DFT results

1. Al at the (11-22)[1-100] symmetric tilt grain boundary in hcp Ru, one solute atom per 0.95 nm²: DFT (r2SCAN) (remark: this method missed its lab check) segregation energy at the most stable site, relative to a substitutional site in bulk Ru (negative = favorable segregation) -0.31 eV
2. gaseous GaI, name: gallium monoiodide: B2GP-PLYP-D3(BJ)//ωB97X-D3(BJ) (remark: not checked against measurements; probably a little low, as the bonds to iodine come out too short) EA (vertical) 0.28 eV, anion vertical detachment energy 0.51 eV
3. monoclinic hafnium(IV) oxide, Ru at an interstitial site, charge +3, spin 1/2, about Ci symmetry, nucleus: O with 4 Hf at 2.15 to 2.71 Å and 1 Ru at 2.18 Å, 2.18 Å from the atom with the most spin, mean of 2 alike: PBEsol on HSE06 geometries ¹⁷O isotropic hyperfine coupling constant -0.45 MHz, axial component of the ¹⁷O hyperfine tensor, (A∥ − A_iso)/2 -2.07 MHz, ¹⁷O quadrupole coupling constant -5.47 MHz, Voronoi spin population of the atom 0.006 electrons
4. Si40O70 model of amorphous SiOₓ with x = 1.75, reaction Si-Si + HF → Si-F + H-Si of one molecule with one Si-Si bond, at one representative 2.38 Å bond, attacked Si coordinated to 3 O and 1 Si, leaving Si coordinated to 3 O and 1 Si at 109°, 110° and 117° to that bond: r2SCAN+rVV10 (remark: the glass is a bond-switching model) zero-point correction ΔE_ZPE for the intact molecule adjacent to the bond before reaction (vs. isolated molecule and pristine glass) 0.07 eV, zero-point vibrational energy correction to the reaction energy (isolated molecule and bare glass as reactants) 0.09 eV
5. amorphous multicomponent oxide with In, Ga and Zn cations in a mole ratio of 1:3:2, In atom (bonded to 6 O; 3.54 Å from the defect) at an O vacancy holding one H (charge +1; as H on metal; the missing O was bonded to 1 In and 2 Ga; nearest metals Ga at 1.9 Å, Ga at 1.9 Å, In at 2.7 Å, Zn at 3.4 Å and In at 3.5 Å): LAK on r2SCAN geometries (remark: such values missed their lab check, which had only other elements; a learned potential made the glass) ¹¹⁵In quadrupolar coupling constant C_Q 92 MHz
6. pair of neutral Mg and V atoms in vacuum, pair energy minus the sum of the isolated-atom energies, lowest state found: scalar-relativistic ωB97M-V (remark: not checked against measurements) interatomic potential at 0.45 Å 822.1 eV, interatomic potential at 0.5 Å 600.6 eV, interatomic potential at 0.6 Å 346.7 eV, interatomic potential at 0.7 Å 219.8 eV, interatomic potential at 0.8 Å 148.2 eV, interatomic potential at 0.9 Å 100.1 eV
7. tetraboron carbide (Cm, #8), O at an interstitial site, best-case growth conditions for incorporation, μ_O = -4.32 eV with the elemental standard state as zero: r2SCAN with HSE06 band edges (remark: a lower state may be missing; not checked against measurements) E_f(q = 0, E_F = E_VBM) 2.58 eV, E_f(q = -2, E_F = E_VBM) 10.50 eV, midgap formation energy 2.58 eV
8. gas-phase dissociative ionization e⁻ + Si(NMe2)(OMe)2 → Si(OMe)2⁺ + NMe2 + 2 e⁻: ωB97M-V//ωB97X-D3(BJ) (remark: not checked against measurements) thermochemical threshold at 0 K 10.36 eV
9. pair of neutral Ru and Te atoms in vacuum, lowest-energy state found, separate α and β spatial orbitals: scalar-relativistic Hartree-Fock (remark: unlike r2SCAN's) excess of α over β electrons at an interatomic distance of 0.45 Å 4, excess of α over β electrons at an interatomic distance of 0.5 Å 6, excess of α over β electrons at an interatomic distance of 1.3 Å 4, excess of α over β electrons at an interatomic distance of 1.4 Å 4, excess of α over β electrons at an interatomic distance of 1.5 Å 4, excess of α over β electrons at an interatomic distance of 1.6 Å 4
10. scission of chemisorbed Ti(NH3) into adsorbed Ti and adsorbed NH3 on N/Ti-terminated TiN(100): r2SCAN+rVV10//rev-vdW-DF2 (remark: the same calculation in rev-vdW-DF2 missed its lab check) activation barrier relative to the adsorbed reactant 0.39 eV
11. gaseous WCl5(OMe2)⁻, triplet, anion of: pentachloro(dimethyl ether)tungsten: PBE0-D3(BJ)//ωB97X-D3(BJ) (remark: the singlet is spin-contaminated, so the true gap is probably about twice this) ΔE_elec(singlet − triplet) 0.34 eV
12. Mo((CH3)3CN)2(N(CH3)2)2 adsorbed on Si-terminated tetragonal MoSi2(112) precovered with 15.7 Si per nm², in-plane cell area 1.65 nm²: r2SCAN+rVV10//rev-vdW-DF2 (remark: the same calculation in rev-vdW-DF2 missed its lab check on clean surfaces; the surface itself rearranges; the layer rearranges into a lower form than its reference; the search may have missed a lower arrangement of the layer; the layer is metastable) binding energy to the surface (negative if bound) -3.34 eV
13. wurtzite GaN (P63mc), interstitial Pt, net spin 0 μB at charge +2 and 1 μB at charge +1: hybrid DFT (HSE06) (remark: such values missed their lab check) FWHM at 0 K of the luminescence from electron capture by a centre of charge +2 0.29 eV
14. Zr(NEt2)4 adsorbed on bare Cu(111), coverage 0.67 per nm², intact: vdW-DF2 (remark: the same calculation in r2SCAN+rVV10 missed its lab check) ΔE_ads (negative means binding) -1.05 eV
15. monoclinic gallium sesquioxide, In at the Ga position, oct. Ga site, uncharged, defect conc. 1E20/cm³: r2SCAN + T-matrix and Boltzmann transport (remark: this method missed its lab check; the longest shear waves are probably too slow) mean defect scattering rate of 1 THz phonons 0.12 ns⁻¹
16. Cu_5 on single-layer MoS2, lowest-energy geometry found, no chemical reaction with the support: DFT (PBEsol) (remark: the same calculation in r2SCAN+rVV10 missed its lab check) cluster binding energy per atom vs. separated adatoms on the surface (positive = bound) 0.72 eV, binding energy of one atom to the rest of the adsorbed cluster, relative to an isolated adatom (positive if bound) 1.14 eV, formation energy per atom with respect to bulk metal 1.56 eV, binding energy per atom relative to free atoms (positive = bound) 2.52 eV, fragmentation energy into adsorbed clusters of 3 and 2 atoms 1.63 eV
17. Mo(110)-(2×1)-O (0.5 ML, threefold hollow sites), reaction H2 → H* + H* (on the surface's metal atoms), A = 1.12 nm² per cell: RPBE//r2SCAN+rVV10 (remark: r2SCAN+rVV10 missed its lab check on barriers) barrier height measured from the adsorbed state 0.05 eV, transition-state level, with the zero of energy at the separated reactants 0.27 eV
18. pair of neutral Mg and Ir atoms in vacuum, lowest state found, impact parameter b = 0, vs. E_cm: scalar-relativistic ωB97M-V (remark: not checked against measurements) classical turning point at 300 eV 0.778 Å, classical turning point at 1000 eV 0.549 Å, classical turning point at 3000 eV 0.380 Å
19. cubic diamond (carbon), As at an interstitial site, charge state +1, 2 unpaired electrons, free-carrier scattering neglected, defect concentration 1 × 10²⁰ cm⁻³, T = 300 K, RTA: HSE06 (partly with r2SCAN force constants) + T-matrix and Boltzmann transport (remark: the same calculation in r2SCAN missed its lab check on dopants that give free carriers; leaves out scattering by the defect's spin or reorientation; from a small supercell, whose images affect the defect strongly) phonon frequency f_50 at 50% of the accumulated κ_ph 5.0 THz, phonon mean free path at 50% cumulative thermal conductivity 170 nm
20. the aqueous cleavage of the Si-O bond of SiF3-OGe(OH)3 (a cluster model of SiGe's oxide) by HF with H3O⁺, 3 further explicit waters, etchant at 1 mol/L, its parts already together, associative path: r2SCAN-D4/SMD//B3LYP-D4 (remark: this method missed its lab check) Gibbs energy of activation at 25 °C taken as the largest increase from the reactants or any preceding minimum 33.3 kJ/mol, log10 of the Eyring rate constant per bond (s⁻¹) at 25 °C and 1 M preassociated etchant 7.0
21. amorphous multicomponent oxide with In, Ga and Zn cations in a mole ratio of 4:1:1, O vacancy holding one H (charge 0; as H on metal; the missing O was bonded to 1 In and 2 Ga; nearest metals In at 1.9 Å, Zn at 2.0 Å, In at 2.4 Å, In at 2.5 Å and Ga at 3.4 Å): DFT (r2SCAN) (remark: not checked against measurements; a learned potential made the glass; the structure isn't a minimum in HSE06; this form is never the stable one in HSE06) standard deviation of the full EPR spectrum due to In, Ga and H hyperfine splittings 355.0 mT, overall ESR hyperfine broadening from In, Ga and H nuclei (standard deviation σ, single dominant nucleus excluded) 6.1 mT, spin delocalization (participation ratio, fraction of the ~170-atom cell) 0.044
22. dinickel silicide(110) surface (Pnma, #62), outer planes as cut: Si/Si/Ni/Ni at depths of 0.0/0.2/0.4/0.7 Å, axes: 5.0 × 3.7 × 7.0 Å: r2SCAN+rVV10//rev-vdW-DF2 (remark: not checked against measurements) surface energy (at mid-range chemical potentials) 2.50 J m⁻²
23. pair of neutral B and In atoms in vacuum, lowest-lying electronic state obtained: scalar-relativistic r2SCAN HOMO energy at 0.4 Å -6.10 eV, HOMO energy at 0.45 Å -5.57 eV, HOMO energy at 0.5 Å -5.31 eV, HOMO energy at 0.6 Å -6.06 eV, HOMO energy at 0.7 Å -6.12 eV, HOMO energy at 0.8 Å -6.22 eV
24. elemental silicon-I, Rh at an interstitial site, most stable configuration of each charge state: hybrid DFT (HSE06) hydrostatic strain-induced shift in formation energy for charge state q = -1 at ΔV/V = -1.5%, with E_F at the valence band maximum 46 meV, hydrostatic strain-induced shift in formation energy for charge state q = -1 at ΔV/V = +1.5%, with E_F at the valence band maximum -48 meV, formation energy relative to the unstrained crystal at +2% biaxial strain in the (001) plane, most stable orientation, defect charge -1, Fermi energy at the valence band edge -264 meV, ΔE_form (-1% strain, uniaxial stress ∥ [110], q = -1, E_F at VBM, most stable orientation) -64 meV, ΔE_form (+1% strain, uniaxial stress ∥ [110], q = -1, E_F at VBM, most stable orientation) -63 meV
25. alpha-aluminum(III) oxide, O–H complex (O_i–H_i), charge +1, C1 symmetry, local vibrational mode: the 3rd highest of 4, a bend or wag of H across its bond to O: PBEsol at r2SCAN's lattice harmonic mode frequency ω (80-site supercell, Brillouin zone sampled at one point) 1196 cm^-1
26. aluminium (Fm-3m, #225), F at an interstitial site: DFT (r2SCAN) point-defect relaxation volume from a 216-site supercell calculation 13.9 Å3, nearest defect atom–Al distance 2.00 Å
27. HfSiO4 with an amorphous structure, reaction Hf-O + H2 → Hf-H + H-O of one molecule with one Hf-O bond, one representative bond of length 2.07 Å between the attacked Hf (bound to 6 O) and the departing O (bound to 1 Si and 2 Hf, at 100° and 141° to the bond): r2SCAN+rVV10 (remark: a learned potential made the glass; the attacked bond doesn't fully break) computed gamma-point energy gap of the simulation cell at the TS geometry 3.06 eV, computed E_g (supercell, Γ, product state) 3.86 eV
28. clean Si0.75Ge0.25(001)-2×1, band of the scissor of SiH2 bonded to Si (mixed with the scissor of SiH2 bonded to two Si; one mode per cell) at the reacting site after the step Si2H6(g) → Si2H5* + H* (at the two atoms of one dimer (bare Si and bare Si)), in-plane cell area of 2.4 nm²: rev-vdW-DF2 (remark: the product may have lower forms) band position (harmonic approximation) 866 cm^-1
29. reduced-density amorphous InGaZnO4 (ρ = 5.24 g cm⁻³), O atom (neighbours Zn at 1.82 Å (which has 3 O), Ga at 1.88 Å (4 O), Zn at 1.90 Å (4 O); 2.99 Å from the defect) at an O vacancy (charge 0; the missing O was bonded to 2 Ga and 1 Zn; nearest metals Ga at 1.6 Å, Ga at 1.7 Å, Zn at 2.6 Å, Ga at 3.3 Å and Zn at 3.5 Å): DFT (r2SCAN) (remark: such values missed their lab check; a learned potential made the glass) ¹⁷O C_Q 5.61 MHz, quadrupolar asymmetry 0.34
30. Mg (single atom) / free-standing pristine 1L 1H-TaS2, adsorbed state, relaxed: rev-vdW-DF2 Bader charge on the Mg atom 1.59 e, Hirshfeld magnetic moment of Mg 0.00 Bohr magnetons, net spin magnetization 0 Bohr magnetons, shortest Mg–S distance d_min 2.35 Å
31. the reaction Ru(CH3C(O)CC(CH3)O)(acac)2* → Ru(acac)2* + CH3C(O)CC(CH3)O* on Ru/Si-terminated CsCl-type RuSi(110), acac: acetylacetonate: RPBE//rev-vdW-DF2 (remark: this method puts whole depositions too far uphill) energy change of the surface reaction, each species adsorbed on its own -0.34 eV
32. dissociative electron attachment to gas-phase CF3OCF3 forming CF3⁻ and CF3O, parent molecule: bis(trifluoromethyl) ether: ωB97M-V//ωB97X-D3(BJ) (remark: not checked against measurements) thermochemical threshold at 0 K 2.74 eV